Calculated properties

Formula & Space group & Case & Theory & Remark & Result \\
\hline
cubic Y2O3 & Ia-3 & Zr on Y's site, on the Y site with 6 O neighbours at a mean 2.28 Å, net spin 0 μB at charge +1 and 1 μB at charge 0, in a metastable form at charge +1 & HISS & from an extrapolated curve; such barriers missed their lab check, and real ones can be far lower & classical capture barrier from the configuration-coordinate curves (electron capture at charge +1) 0.05 eV; Marcus capture barrier (electron capture at charge +1) 0.05 eV \\
H-covered Ge(111) & - & reaction GaCH3(g) + H* → GaH(CH3)* (insertion in a surface bond) at a surface Ge atom, 1.25 nm² cell & HSE06-D3(BJ)//r²SCAN+rVV10 & not checked against measurements & activation barrier (from the adsorbed state) 0.67 eV; transition-state energy (relative to the separated reactants) 0.19 eV; reverse barrier 1.73 eV; overall barrier (largest rise from any state to a later one) 0.67 eV \\
m-phase HfO$_2$(010) film between TiN(001) contacts & - & O atom (bonded to 1 Al at 1.84 Å and 2 Hf at 2.07 to 2.19 Å; bonded to the added Al; 2.2 Å into the monoclinic HfO2(010) from the electrode's outer plane) at Al on Ti's site (0.4 Å outside the electrode's outer plane) in a stack & LAK ΔSCF on r²SCAN geometries & atoms' shifts narrowly missed their lab check; one small model of the interface; the stack has a lower, rebuilt form; the oxide's binding energies are probably too high & core-level O 1s binding energy (from the Fermi level, calibrated to one measured line) 530.75 eV \\
amorphous Ga-Zn oxide (Ga:Zn = 1:5) & - & Zn atom (bonded to 4 O; 1.80 Å from the defect) at an O vacancy (charge +2; the missing O was bonded to 1 Ga and 3 Zn; nearest metals Zn at 1.8 Å, Zn at 2.1 Å, Zn at 2.3 Å, Ga at 2.5 Å and Zn at 3.2 Å) & HSE06 on r²SCAN geometries & such values missed their lab check; a learned potential made the glass & quadrupole coupling C_Q of ⁶⁷Zn 19.4 MHz \\
FE KNbO$_3$ (tetragonal, P4mm, (001) orientation) contacted on both sides by VN(001) electrodes shorted together & - & 16 cation planes thick, ending in NbO2 below and KO above, rock-salt VN strained to fit the film, started as one domain, polarized away from the top interface, planes counted from the interface that the polarization points away from & r²SCAN+rVV10 & not checked against measurements & out-of-plane polar cation-anion offset in cation plane 1 0.50 Å; out-of-plane polar cation-anion offset in cation plane 2 0.26 Å; out-of-plane polar cation-anion offset in cation plane 3 0.17 Å; out-of-plane polar cation-anion offset in cation plane 4 0.21 Å; out-of-plane polar cation-anion offset in cation plane 5 0.12 Å; out-of-plane polar cation-anion offset in cation plane 6 0.18 Å \\
amorphous InGaZnO$_4$ with a low mass density of 5.24 g cm⁻³ & - & O atom (of a hydroxyl; neighbours Ga at 1.94 Å (which has 5 O), In at 2.31 Å (6 O); H at 0.968 Å; 0.97 Å from the defect) at interstitial H (charge +1; as a hydroxyl; nearest metals Ga at 2.4 Å, Ga at 2.6 Å, In at 2.8 Å, In at 3.1 Å and Zn at 3.3 Å) & LAK with a full core hole on r²SCAN geometries & such values missed their lab check; a learned potential made the glass; includes a lasting rearrangement of the glass & shift of the onset of the O K-edge absorption (relative to the same atom without the defect) 2.01 eV; shift of the centroid of the O K-edge absorption (relative to the same atom without the defect) 0.83 eV \\
luzonite Ga3AlAs4 & P-43m & Pd on Al's site, an ordered alloy & DFT (r2SCAN) & the spin is unsure & unpaired electrons (charge +2) 1; unpaired electrons (charge -2) 1; local moment on the Pd atom (charge +2, in its PAW sphere) 0.21 μB; local moment on the Pd atom (charge -2, in its PAW sphere) 0.35 μB \\
reaction MoCp2Cl2* → MoCpCl2* + (Cp)* on Mo(110) precovered with 6.8 Cl per nm² & - & cell cross-section 1.75 nm^2 & harmonic transition-state theory on rev-vdW-DF2 & this method missed its lab check on clean surfaces' barriers; an adsorbed state may be short-lived; the path may rise further; only an estimate, as no saddle converged; may be too fast, as any rise to the separated fragments isn't counted & log10 of the forward rate constant in s⁻¹ (200 °C) -1.2; log10 of the forward rate constant in s⁻¹ (300 °C) 1.2; log10 of the forward rate constant in s⁻¹ (400 °C) 2.8 \\
unpassivated clean GaN(10$\bar{1}$0) surface & - & reaction NH3(g) → NH2* + H* (dissociative adsorption; NH2 goes to the In atom and H to the N atom) at two bonded surface atoms (bare In and bare N), periodic surface cell, 1.32 nm² & ωB97M-V//r²SCAN+rVV10 & not checked against measurements & adsorption energy before reaction (negative if bound) -1.70 eV; reaction energy (from the separated reactants to the product) -2.18 eV \\
α-cristobalite SiO$_2$(101) with 4.9 × 10¹⁴ Cl atoms/cm² & - & one impact of a neutral 25 eV Ar atom, normal incidence, impact parameter 1.52 Å to Cl (1.5 Å above the top) and 1.48 Å to Si (0.5 Å below the top), slab at 0 K & r²SCAN molecular dynamics & one trajectory, not a mean & greatest depth of the Ar (below the host's highest atom, negative above it) 2.97 Å; closest approach of the projectile to any Cl atom 1.95 Å; closest approach of the projectile to any O atom 2.07 Å; closest approach of the projectile to any Si atom 2.22 Å; greatest recoil energy of any of the slab's Si atoms 1.45 eV; greatest recoil energy of any of the slab's O atoms 2.20 eV \\
HfZrO4 & Pc & La on Hf's site next to Si on Hf's site, polar orthorhombic phase, Hf and Zr in alternate (001) planes, charge 0, spin 1/2, about C1 symmetry, nucleus: Zr with 7 O at 2.05 to 2.26 Å, 2.26 Å from the atom with the most spin & r²SCAN on HSE06 geometries & a lower, rearranged state exists; the isotropic part lacks core polarization; in a test radical the isotropic part was over 25% off the all-electron value & axial ⁹¹Zr hyperfine coupling b (A∥ = a + 2b) 0.45 MHz \\
HfO$_2$(001) (monoclinic, clean surface) & - & surface Hf atom (bonded to 5 O, and to 2 Cl of the adsorbate; 0.8 Å below the adsorbate-free surface's top heavy atom) beside intact adsorbed Si2Cl6, adsorbate coverage of 0.95 per nm² & HSE06 ΔSCF on r²SCAN+rVV10 geometries & its lab check passed, but had no case like this; the surface is metastable, as it has a lower form; at best metastable, as a reacted form is lower; less sure for a transition metal in a compound & core-level Hf 4f7/2 binding-energy shift (relative to the substrate's own line) 0.16 eV \\
substitutional Mn on the Si site at the Si-terminated CoSi$_2$(111)/Ta-terminated WC-type TaN(0001) coincidence interface & - & one solute atom per 0.86 nm², with TaN strained -2.2% and -2.2% to fit a 7:12 surface-cell match at 10.9° rotation & DFT (r2SCAN) & not checked against measurements; an idealized interface, with no sites tried inside the TaN; the conductor would break within itself first & free-surface segregation energy from a substitutional site in bulk CoSi2 (negative if bound) (solute on the CoSi2 fracture surface) -0.72 eV \\
single gas-phase pair of neutral Re and Tl atoms & - & lowest electronic state found, relative to the separated-atom limit & scalar-relativistic PBE0 & not checked against measurements & interaction energy (1 Å apart) 345.0 eV; interaction energy (1.1 Å apart) 219.8 eV \\
an O vacancy with added N near the interface of SiO2 on GaN(1-100) & - & 0.7 Å into the amorphous SiO2 from interface 1 & hybrid DFT (HSE06) & one site in one model; the defect moves or rebonds away from this site; includes a wider rearrangement of the stack; not checked against measurements & binding energy (positive if bound) relative to a free N atom (charge +2 before and after) 3.38 eV; binding energy (positive if bound) relative to a free N atom (charge +1 before and after) 3.53 eV; binding energy (positive if bound) relative to a free N atom (Fermi level at the VBM of GaN) 3.38 eV \\
gaseous Fe(CO)4(PF3) & - & name: tetracarbonyl(trifluorophosphine)iron & G0W0@ωB97X-D3(BJ)//ωB97X-D3(BJ) & not checked against measurements & binding energy of occupied level 13 (counted from the highest, with levels of like energy grouped) 17.3 eV; binding energy of occupied level 14 (counted from the highest, with levels of like energy grouped) 17.3 eV; binding energy of occupied level 15 (counted from the highest, with levels of like energy grouped) 17.5 eV; binding energy of occupied level 16 (counted from the highest, with levels of like energy grouped) 18.7 eV; binding energy of occupied level 17 (counted from the highest, with levels of like energy grouped) 19.1 eV; binding energy of occupied level 18 (counted from the highest, with levels of like energy grouped) 19.5 eV \\
interstitial O in a heterostructure of monoclinic HfO$_2$(010) between Mo(110) electrodes & - & 9.4×10¹³ defects/cm² in monoclinic HfO$_2$, 6.2 Å from the electrode's outermost atomic layer at interface 1 & DFT (r2SCAN) & one site in one model; the defect moves or rebonds away from this site & number of Bader electrons that the electrode gains from the defect -0.76; Bader charge of the O atom -1.34 e; length of the O atom's shortest bond, to Hf 2.060 Å \\
4H-SiC & P6$_3$mc, #186 & Cl$_{\mathrm{C}}$-P$_{\mathrm{Si}}$, 4H polytype, +2 charge state, at the C site with 4 Si neighbors at 1.89 Å and the Si site with 4 C neighbors at 1.89–1.90 Å & DFT (r2SCAN) & such values missed their lab check & initial-state Si 2p binding-energy shift from the perfect crystal (mean over 2 atoms 3.5 Å from the defect's centre, the lower in value of 2 sorts there) 0.54 eV; initial-state Si 2p binding-energy shift from the perfect crystal (mean over 2 atoms 3.5 Å from the defect's centre, the higher in value of 2 sorts there) 0.67 eV; initial-state C 1s binding-energy shift from the perfect crystal (one atom 4.1 Å from the defect's centre, the lower in value of 2 sorts there) 0.35 eV; initial-state C 1s binding-energy shift from the perfect crystal (mean over 2 atoms 4.1 Å from the defect's centre, the higher in value of 2 sorts there) 0.51 eV \\
a shorted capacitor of polar (Pca21) Hf0.5Zr0.5O2 (001) between W(110) electrodes & - & 8 cation planes thick, ordered alloy, bcc W strained to fit the film, abrupt single-domain model, polarization counted from cubic fluorite, with Pt in place of the metal of the electrode's first plane at its top interface, polarized toward the top interface & TASK on r²SCAN+rVV10 geometries & not checked against measurements; an electrode reconstructed & shift of the top interface's electron barrier from the unmodified interface's 1.19 eV \\
F$_2$ adsorbed on bare rutile-phase SnO$_2$(110) & - & coverage 0.78 per nm², reacted: split into 2 × F (on Sn), 1 F-F bond opened & RPBE-D3//r²SCAN+rVV10 & not checked against measurements; depends on the slab's thickness & reactive adsorption energy from the gas (negative if exothermic) -3.75 eV \\
elementary step AlF$_2$I* + * → AlF$_2$* + I* on Ni$_2$Al$_3$(10$\bar{1}$1) with Al termination & - & - & RPBE//rev-vdW-DF2 & - & activation barrier from the adsorbed reactant 0.28 eV; energy of the transition state relative to the gas-phase reactant -1.75 eV \\
AlI4 adsorbed on Al/Cu-terminated η2-CuAl(001) (axes b < c < a) & - & - & rev-vdW-DF2 & some starts fell apart, so it may be short-lived & net Bader charge on the adsorbate -1.33 e; work function change on adsorption (one adsorbate per 1.23 nm²) 0.54 eV; highest harmonic wavenumber of the adsorbate 275 cm-1 \\
zircon (ZrSiO$_4$) & - & point defect F$_{\mathrm{O}}$, charge 0, spin 1/2, about Cs symmetry, nucleus: Si with 4 O at 1.62 to 1.63 Å, 3.54 Å from the atom with the most spin & DD-PBE0 on HSE06 geometries & this charge is never the stable one & net spin on the atom (in its Voronoi cell) 0.002 electrons \\
the aqueous oxidation of the Si-C bond of Si(OSiH3)2(OH)-CH3 (a cluster model of a low-k organosilicate) by peracetic acid & - & 3 further explicit waters, etchant at 1 mol/L, multistep oxidation & r²SCAN-D4/SMD//B3LYP-D4 & this method missed its lab check; the change with temperature is unreliable & log10 of the Eyring rate per bond in s⁻¹ (80 °C, 1 mol/L of etchant) -3.2 \\
HfS$_2$ in space group P-3m1 doped to 6.2×10²⁰ cm⁻³ with Br on the S sublattice (2.08% of sites) & - & neutral dopants periodically arranged in the layered bulk, cell fixed to the undoped r2SCAN+rVV10 one, spin-orbit interaction omitted & r²SCAN on r²SCAN+rVV10 geometries & the same calculation in HSE06 missed its lab check & optical effective mass (undoped host with as many electrons in rigid bands) 0.698 m_e; unscreened plasma energy (undoped host with as many electrons in rigid bands) 1.11 eV \\
bond-breaking step RuCl2(CO)3* → RuCl(CO)3* + chlorine adatom on ruthenium (0001) with a preadsorbed NH density of 7.9 nm⁻² & - & simulation cell of 1.02 nm² in the surface plane & harmonic transition-state theory on optB88-vdW//rev-vdW-DF2 & the same calculation in rev-vdW-DF2 missed its lab check on clean surfaces' barriers; the layer rearranges into a higher form than its reference, and a lower one may exist; the barrier may be too high, as the path starts above the reactants' lowest state; may be too fast, as any rise to the separated fragments isn't counted & log10 of the forward rate constant in s⁻¹ (200 °C) 6.1; log10 of the forward rate constant in s⁻¹ (300 °C) 7.3; log10 of the forward rate constant in s⁻¹ (400 °C) 8.2 \\
Ag & Fm$\bar{3}$m, #225 & substitutional Au solute on the Ag site at a coherent (111) twin boundary & r²SCAN (VASP) & - & relaxation volume (far from the fault) -5.0 Å³ \\
the aqueous cleavage of the Si-O bond of Si(NH2)(OH)2-OSiH3 (a cluster model of silicon oxynitride) by water (helped by H3PO4) & - & 3 further explicit waters, etchant at 1 mol/L, an alternative to the lowest path found, associative path & ωB97M-V/SMD//B3LYP-D4 & this method missed its lab check & Gibbs energy barrier at 25 °C (largest rise from the reactants or any minimum reached first) 62.2 kJ/mol \\
non-crystalline In-Ga oxide of metal composition In:Ga = 1:5 & - & Ga atom (bonded to 4 O; 3.10 Å from the defect) at an O vacancy with one H 3.2 Å away (charge -1; as H on metal; the missing O was bonded to 3 Ga; the metals nearest to the vacant site are Ga at 1.6 Å, In at 1.8 Å, Ga at 2.1 Å, Ga at 3.1 Å and Ga at 3.4 Å) & HSE06 on r²SCAN geometries & such values missed their lab check; a learned potential made the glass; metals trap two of the electrons, and in HSE06 such forms are almost never as stable as charge +1; the sign means little, as η is near 1 & quadrupole coupling C_Q of ⁷¹Ga 23.6 MHz \\
reaction SiH$_3$Cl* → SiH$_2$Cl* + H* on Ru/Si-terminated CsCl-type RuSi(110) with 3.1 PF$_3$ per nm² preadsorbed & - & cell cross-section 0.97 nm^2 & harmonic transition-state theory on RPBE//rev-vdW-DF2 & it may split as it lands & log10 of the forward rate constant in s⁻¹ (200 °C) 10.8; log10 of the forward rate constant in s⁻¹ (300 °C) 11.2; log10 of the forward rate constant in s⁻¹ (400 °C) 11.5 \\
alpha-Al$_2$O$_3$ & - & La$_{\mathrm{Al}}$-Mg$_{\mathrm{Al}}$, charge -1, atom: Al with 6 O at 1.79 to 1.99 Å, 2.8 Å from the defect & HSE06 ΔSCF on r²SCAN geometries & such values missed their lab check, which had only other elements & core-level Al 2p binding-energy shift (relative to the perfect crystal) -0.60 eV \\
orthorhombic (Pca2_1) ZrO$_2$(111) ferroelectric capacitor with Ru(0001) electrodes at zero bias & - & 6 cation planes thick, hcp Ru strained to fit the film, abrupt single-domain model, polarization counted from cubic fluorite, with 1 O removed for each outermost cation at its top interface, polarized toward the top interface & PBEsol on r²SCAN+rVV10 geometries & not checked against measurements; includes any change in the interface's reconstruction & energy change from the stoichiometric interface (relative to O2 at 0 K, uncorrected) 4.00 eV per O removed \\